r2SCAN predicts that CeScAs in I4/mmm has a density ρ of 5.87 g/cm³, a decomposition energy (negative if stable) of 26 meV/atom, a cohesion energy of 4.77 eV per atom and a D(EF) of 0.74 per eV per atom. r2SCAN gives FeOsCl8 in C2/c a density ρ of 3.45 g/cm³, a decomposition energy (negative if stable) of -4 meV/atom and a cohesion energy of 3.13 eV per atom. r2SCAN+rVV10 predicts that GaNbBr8 in Cmcm (nonmagnetic calculation) has a density ρ of 4.21 g/cm³ and a cohesion energy of 3.14 eV per atom. PBE predicts that Ba2MgAs2 in Ibam has a density ρ of 4.59 g/cm³, a decomposition energy (negative if stable) of -22 meV/atom and a cohesion energy of 3.30 eV per atom.